DFT results

Task: estimate the HSE06 on r2SCAN+rVV10 geometries result for a vacant O site at the 180° domain wall lying in the (100) plane of the polar o-phase (Pca2₁) of HfO2 (with the tetragonal pattern reversed and the polar layers in register, charge 0, defect at (0.25, 0.75, 0.25) of the non-polar parent's cell, 3-fold O site, one defect per 51 Å² of wall) (remark: not checked against measurements; the wall slides freely from some places).
Answer: binding energy of the defect to the domain wall, positive for attraction 0.338 eV

Q: What does LDA on r2SCAN+rVV10 geometries give for the Sn_Nb defect at the (11-20) 180° domain wall in R3c LiNbO3 (the Y wall, charge -1, defect at (0.5, 0.5, 0.5) of the non-polar parent's rhombohedral cell, one defect per 82 Å² of wall) (remark: not checked against measurements; uncorrected for its images' field, which can attract the wall)?
A: The binding energy of the defect to the domain wall, positive for attraction is 0.122 eV and the magnitude of ΔE between the domains on either side of the wall is 0.003 eV.

Task: estimate the r2SCAN on r2SCAN+rVV10 geometries result for substitutional nitrogen at the O site in the 180° polarization domain wall lying on (100) in Pca2_1 ZrO2 (with the tetragonal pattern kept and the polar layers in register, charge -1, defect at (0.25, 0.75, 0.25) of the non-polar parent's cell, 3-fold O site, one defect per 51 Å² of wall) (remark: not checked against measurements; the fixed cell favours places midway through a step; uncorrected for its images' field, which can attract the wall).
Answer: binding energy of the defect to the domain wall, positive for attraction 0.093 eV

Q: What does HSE06 on r2SCAN+rVV10 geometries give for Ti_Al at the 180° (11-20) domain wall in wurtzite AlN (the armchair inversion boundary, charge +1, one defect per 107 Å² of wall) (remark: not checked against measurements; uncorrected for its images' field, which can attract the wall)?
A: The binding energy of the defect to the domain wall, positive for attraction is 0.083 eV and the magnitude of ΔE between the domains on either side of the wall is 0.000 eV.

Task: estimate the r2SCAN+rVV10 result for Mg in place of Al at the 180° domain wall on (21-30) in wurtzite AlN (an IDB* with a kink every 2½ cells, whose step moves those kinks, at +2% biaxial strain across the polar axis, charge -1, one defect per 82 Å² of wall) (remark: not checked against measurements; uncorrected for its images' field, which can attract the wall).
Answer: binding energy of the defect to the domain wall, positive for attraction 0.099 eV and magnitude of ΔE between the domains on either side of the wall 0.000 eV

Q: What does r2SCAN on r2SCAN+rVV10 geometries give for substitutional silicon at the Zr site in the 180° polarization domain wall lying on (010) in Pca2_1 ZrO2 (with the tetragonal pattern kept and the polar layers in register, charge 0, defect at (0, 0, 0) of the non-polar parent's cell, one defect per 54 Å² of wall) (remark: not checked against measurements; the defect partly reverses its neighbours; the wall slides freely from some places; the wall is held partway through a step, so it depends on the defects' spacing)?
A: The binding energy of the defect to the domain wall, positive for attraction is 0.819 eV.

Task: estimate the r2SCAN+rVV10 result for substitutional yttrium at the Hf site in the 180° polarization domain wall lying on (010) in Pca2_1 HfO2 (with the tetragonal pattern kept and the polar layers in register, charge -1, defect at (0, 0, 0) of the non-polar parent's cell, one defect per 53 Å² of wall) (remark: not checked against measurements; uncorrected for its images' field, which can attract the wall).
Answer: binding energy of the defect to the domain wall, positive for attraction 0.025 eV and magnitude of ΔE between the domains on either side of the wall 0.000 eV

Task: estimate the HSE06 on r2SCAN+rVV10 geometries result for wurtzite AlN with a V_Al–O_N pair at the 180° (21-30) domain boundary (an IDB* with a kink every 2½ cells, whose step moves those kinks, charge -2, defect at (0.333, 0.667, 0) and (-0.333, 0.333, 0) of the non-polar parent's cell, one defect per 82 Å² of wall) (remark: not checked against measurements; uncorrected for its images' field, which can attract the wall).
Answer: binding energy of the defect to the domain wall, positive for attraction 0.573 eV and magnitude of ΔE between the domains on either side of the wall 0.000 eV

Q: What does r2SCAN+rVV10 give for Sr-for-Ba substitution at the (100) 180° domain wall of tetragonal BaTiO3 (with a and b clamped to SrTiO3, charge 0, defect at (0, 0, 0) of the non-polar parent's cell, one defect per 65 Å² of wall) (remark: not checked against measurements)?
A: The binding energy of the defect to the domain wall, positive for attraction is 0.000 eV and the magnitude of ΔE between the domains on either side of the wall is 0.000 eV.

Q: What does r2SCAN on r2SCAN+rVV10 geometries give for (Al_Hf, V_O) defect pair at the 180° domain wall parallel to (010) in the polar orthorhombic Pca2₁ phase of Hf0.5Zr0.5O2 (with the tetragonal pattern reversed and the polar layers in register, which is locally Pbca, cations ordered in planes that alternate along c, charge +1, defect at (0, 0, 0) and (0.25, -0.25, -0.25) of the non-polar parent's cell, 3-fold O site, one defect per 53 Å² of wall) (remark: not checked against measurements; uncorrected for its images' field, which can attract the wall)?
A: The binding energy of the defect to the domain wall, positive for attraction is -0.004 eV and the magnitude of ΔE between the domains on either side of the wall is 0.690 eV.

Q: What does PBEsol on r2SCAN+rVV10 geometries give for Sc_Al at the 180° (10-10) domain wall in wurtzite AlN (the zigzag inversion boundary IDB*, at -2% biaxial strain across the polar axis, charge 0, one defect per 92 Å² of wall) (remark: not checked against measurements)?
A: The binding energy of the defect to the domain wall, positive for attraction is 0.016 eV and the magnitude of ΔE between the domains on either side of the wall is 0.000 eV.

Q: What does PBEsol on r2SCAN+rVV10 geometries give for Zr in place of Hf at the 180° domain wall on (100) in polar orthorhombic (Pca21) Hf0.5Zr0.5O2 (with the tetragonal pattern reversed and the polar layers in register, cations ordered in planes that alternate along c, charge 0, defect at (0, 0, 0) of the non-polar parent's cell, one defect per 51 Å² of wall) (remark: not checked against measurements)?
A: The binding energy of the defect to the domain wall, positive for attraction is 0.027 eV and the magnitude of ΔE between the domains on either side of the wall is 0.000 eV.

Task: estimate the r2SCAN+rVV10 result for C in place of N at the 180° domain wall on (10-10) in wurtzite AlN (the zigzag inversion boundary IDB*, at +4% biaxial strain across the polar axis, charge -1, one defect per 94 Å² of wall) (remark: not checked against measurements; uncorrected for its images' field, which can attract the wall).
Answer: binding energy of the defect to the domain wall, positive for attraction 0.049 eV and magnitude of ΔE between the domains on either side of the wall 0.000 eV

Task: estimate the r2SCAN on r2SCAN+rVV10 geometries result for substitutional hafnium at the Zr site in the 180° polarization domain wall lying on (010) in Pca2_1 ZrO2 (with the tetragonal pattern kept and the polar layers in register, charge 0, defect at (0, 0, 0) of the non-polar parent's cell, one defect per 54 Å² of wall) (remark: not checked against measurements).
Answer: binding energy of the defect to the domain wall, positive for attraction 0.001 eV and magnitude of ΔE between the domains on either side of the wall 0.001 eV

Task: estimate the LDA on r2SCAN+rVV10 geometries result for In in place of Ga at the 180° domain wall on (10-10) in wurtzite GaN (the zigzag inversion boundary IDB*, charge 0, one defect per 99 Å² of wall) (remark: not checked against measurements).
Answer: binding energy of the defect to the domain wall, positive for attraction 0.007 eV and magnitude of ΔE between the domains on either side of the wall 0.000 eV

Q: What does LDA on r2SCAN+rVV10 geometries give for (Y_Hf, V_O) defect pair at the 180° domain wall parallel to (010) in the polar orthorhombic Pca2₁ phase of Hf0.5Zr0.5O2 (with the tetragonal pattern reversed and the polar layers in register, which is locally Pbca, cations ordered in planes that alternate along c, charge +1, defect at (0, 0, 0) and (-0.25, -0.25, -0.25) of the non-polar parent's cell, 3-fold O site, one defect per 53 Å² of wall) (remark: not checked against measurements; uncorrected for its images' field, which can attract the wall)?
A: The binding energy of the defect to the domain wall, positive for attraction is -0.013 eV and the magnitude of ΔE between the domains on either side of the wall is 0.750 eV.

Q: What does HSE06 on r2SCAN+rVV10 geometries give for S in place of O at the 180° domain wall on (010) in polar orthorhombic (Pca21) Hf0.5Zr0.5O2 (with the tetragonal pattern reversed and the polar layers in register, which is locally Pbca, cations ordered in planes that alternate along c, charge 0, defect at (0.25, 0.75, 0.25) of the non-polar parent's cell, 3-fold O site, one defect per 53 Å² of wall) (remark: not checked against measurements)?
A: The binding energy of the defect to the domain wall, positive for attraction is 0.076 eV and the magnitude of ΔE between the domains on either side of the wall is 0.000 eV.

Task: estimate the PBEsol on r2SCAN+rVV10 geometries result for a vacant O site at the 180° domain wall lying in the (100) plane of the polar o-phase (Pca2₁) of ZrO2 (with the tetragonal pattern reversed and the polar layers in register, charge 0, defect at (0.25, 0.75, 0.25) of the non-polar parent's cell, 3-fold O site, one defect per 51 Å² of wall) (remark: not checked against measurements; the wall slides freely from some places).
Answer: binding energy of the defect to the domain wall, positive for attraction 0.341 eV

Task: estimate the PBEsol on r2SCAN+rVV10 geometries result for substitutional ytterbium at the Hf site in the 180° polarization domain wall lying on (010) in Pca2_1 Hf0.5Zr0.5O2 (with the tetragonal pattern reversed and the polar layers in register, which is locally Pbca, cations ordered in planes that alternate along c, charge -1, defect at (0, 0, 0) of the non-polar parent's cell, one defect per 53 Å² of wall) (remark: not checked against measurements; uncorrected for its images' field, which can attract the wall).
Answer: binding energy of the defect to the domain wall, positive for attraction 0.036 eV and magnitude of ΔE between the domains on either side of the wall 0.000 eV

Task: estimate the HSE06 on r2SCAN+rVV10 geometries result for Na-for-Ba substitution at the (100) 180° domain wall of tetragonal BaTiO3 (with a and b clamped to SrTiO3, charge -1, defect at (0, 0, 0) of the non-polar parent's cell, one defect per 65 Å² of wall) (remark: not checked against measurements; the defect partly reverses its neighbours; uncorrected for its images' field, which can attract the wall).
Answer: binding energy of the defect to the domain wall, positive for attraction 0.000 eV and magnitude of ΔE between the domains on either side of the wall 0.000 eV

Q: What does LDA on r2SCAN+rVV10 geometries give for substitutional titanium at the Hf site in the 180° polarization domain wall lying on (010) in Pca2_1 HfO2 (with the tetragonal pattern reversed and the polar layers in register, which is locally Pbca, charge 0, defect at (0, 0, 0) of the non-polar parent's cell, one defect per 53 Å² of wall) (remark: not checked against measurements)?
A: The binding energy of the defect to the domain wall, positive for attraction is 0.007 eV and the magnitude of ΔE between the domains on either side of the wall is 0.000 eV.

Q: What does r2SCAN on r2SCAN+rVV10 geometries give for substitutional lanthanum at the Hf site in the 180° polarization domain wall lying on (010) in Pca2_1 Hf0.5Zr0.5O2 (with the tetragonal pattern kept and the polar layers in register, cations ordered in planes that alternate along c, at +1% biaxial strain across the polar axis, charge -1, defect at (0, 0, 0) of the non-polar parent's cell, one defect per 53 Å² of wall) (remark: not checked against measurements; uncorrected for its images' field, which can attract the wall)?
A: The binding energy of the defect to the domain wall, positive for attraction is 0.143 eV and the magnitude of ΔE between the domains on either side of the wall is 0.000 eV.

Task: estimate the HSE06 on r2SCAN+rVV10 geometries result for B in place of Al at the 180° domain wall on (21-30) in wurtzite AlN (an IDB* with a kink every 2½ cells, whose step moves those kinks, charge 0, one defect per 123 Å² of wall) (remark: not checked against measurements).
Answer: binding energy of the defect to the domain wall, positive for attraction 0.223 eV and magnitude of ΔE between the domains on either side of the wall 0.000 eV

Task: estimate the PBEsol on r2SCAN+rVV10 geometries result for the Ta_Li defect at the (11-20) 180° domain wall in R3c LiNbO3 (the Y wall, charge +4, defect at (0.25, 0.25, 0.25) of the non-polar parent's rhombohedral cell, one defect per 82 Å² of wall) (remark: not checked against measurements; a deeper place may be missing; uncorrected for its images' field, which can attract the wall).
Answer: binding energy of the defect to the domain wall, positive for attraction 0.060 eV